DFT results

Compound; Space group; System; Method; Remark; Result; observed
dysprosium tungstate (Dy2W3O12); R-3c, No. 167; point defect Cu_{i}; r²SCAN, against HSE06's band edges; 4f levels left out; "donor transition level below the conduction band minimum 1.03 eV; acceptor energy level EA measured from the top of the valence band 5.29 eV; deepest defect level measured from the nearest band edge 1.43 eV"; -
Cr2O3; R-3c; -; DFT (r2SCAN); -; "maximum local magnetic moment 2.35 μB; magnetic polarization J 0.00 T; E(lowest non-FM order) − E(FM) -72 meV per magnetic atom"; ordered moment 2.76 μB (for Cr, extrapolated to 0 K)
NiPtCuIn; Pmmm; -; DFT (r2SCAN); -; formation enthalpy -0.26 eV per atom; -
V13O33; Cm, No. 8; -; r²SCAN+U; -; "shear modulus 15 GPa; Young's modulus 36 GPa"; -
Ni3P2; I4/mmm, No. 139; -; DFT (r2SCAN); -; "shear modulus 51 GPa; Young's modulus 138 GPa"; -
Al16O23; P1, No. 1; -; r²SCAN+rVV10; -; formation enthalpy -3.22 eV per atom; -
Ta3Co2Si; Fd-3m, No. 227; (100)-oriented surface; DFT (r2SCAN); -; work function 4.78 eV; -
Sc5Zr3N8; R-3m, No. 166; -; r²SCAN+rVV10; -; magnetic moment 0.00 μB/atom; -
Ti17N18; P3m1, No. 156; -; r²SCAN+rVV10; -; bulk modulus K 295 GPa; -
Zr5C4O; R-3m; -; DFT (r2SCAN); -; cell volume per atom 12.9 Å³ per atom; -
NaSrTiTaN4; P4/nmm, No. 129; -; DFT (r2SCAN); -; magnetic moment 0.00 μB/atom; -
Sc3MgCu8; P3m1, No. 156; -; DFT (r2SCAN); -; "ρ_calc 6.36 g/cm³; decomposition energy (negative if stable) 8 meV atom⁻¹; atomisation energy per atom 3.97 eV per atom; electronic DOS g(EF) 0.56 per eV per atom"; -
LuO(OH); I4/m; -; DFT (r2SCAN); -; bulk modulus K 74 GPa; -
Lu3RhZn2N; Fd-3m, No. 227; -; DFT (PBEsol); -; "shear modulus 57 GPa; Young's modulus 148 GPa"; -
Ta7WSi16; F222; (103) surface; DFT (r2SCAN); -; work function 4.72 eV; -
Na2BiSbSe4; Imma, No. 74; -; r²SCAN+rVV10; -; cell volume per atom 25.8 Å³ per atom; -